Calculated properties

Sr2ScO3Cl (P4/nmm)
functional: MACE-MPA-0 (machine-learned potential)
average volume per atom: 17.3 Å^3/atom

Cr₉Mo₄ (R3̄m)
functional: r²SCAN
average volume per atom: 12.9 Å^3/atom

V₂Se (P4/nmm)
functional: r2SCAN+D3(BJ)
average volume per atom: 15.5 Å^3/atom

Ba₅O₄ (I4/m)
functional: MACE-MPA-0 (machine-learned potential)
average volume per atom: 25.9 Å^3/atom

TeSe₂ (C2/m)
functional: rVV10
average volume per atom: 28.6 Å^3/atom

Ag4MoWO8 (F-43m)
functional: PET-OMat-S (machine-learned potential)
average volume per atom: 15.2 Å^3/atom

Mg₃Ca (P6₃/mmc)
functional: TM
average volume per atom: 26.0 Å^3/atom

PdCrMo₂N (P4/mmm)
functional: GGA-PBEsol
average volume per atom: 12.6 Å^3/atom